Calculated properties

| compound | case | theory | remark | nearest-neighbour distance from the molecule's Hf to inhibitor H [Å] | Δz of the precursor's Hf from the undisturbed layer's top heavy atom, positive above it [Å] | Q_Bader(adsorbate) [e] |
|---|---|---|---|---|---|---|
| bare CoSi2(111), ending in a Si-Co-Si trilayer | tetrakis(dimethylamido)hafnium adsorbed on a full inhibitor layer of butanethiol (bound by BuSH → C4H9S* + H*; 3.6 per nm²), less one molecule per cell,, 1.10 nm² cell | r2SCAN+rVV10 | - | 3.20 | 0.3 | 0.00 |
| clean W(110) | tetrakis(dimethylamido)hafnium adsorbed on a full inhibitor layer of 1,2-ethanedithiol (bound by ethanedithiol → C2H5S2* + ½ H2; 3.4 per nm²), 1.48 nm² surface unit cell | r2SCAN+rVV10 | - | 3.01 | 3.2 | -0.01 |
| wurtzite CoO(0001) with 5.7 bridging OH per nm² (a model of cobalt's native oxide) | tetrakis(dimethylamido)hafnium adsorbed on a full inhibitor layer of ethanol (bound by EtOH + OH* → C2H5O* + H2O; 5.7 per nm²), less one molecule per cell,, 1.40 nm² cell | r2SCAN+rVV10 | - | 3.26 | 3.3 | 0.01 |
| clean Cu(111) | tetraisopropoxohafnium adsorbed on a full inhibitor layer of acetic acid (bound by AcOH → C2H3O2* + ½ H2; 6.7 per nm²), less one molecule per cell,, 1.48 nm² surface unit cell | r2SCAN+rVV10 | - | 3.29 | 3.3 | 0.01 |
| a-HfO2 with a surface OH coverage of 6.7 per nm² | tetrakis(dimethylamido)hafnium adsorbed on a full inhibitor layer of benzotriazole (bound by benzotriazole + OH* → C6H4N3* + H2O; 4.2 per nm²), 1.19 nm² surface unit cell | r2SCAN+rVV10 | one patch of a glass that a learned potential made | 3.13 | 1.8 | 0.01 |